crystal	symmetry	case	method	electronic DOS in a window of about ±0.4 eV centered on the Fermi energy [states/eV per atom]
ScTiCu4In2	No. 123	neutral scandium-site vacancy, periodic cell with 32 atoms	r²SCAN	0.385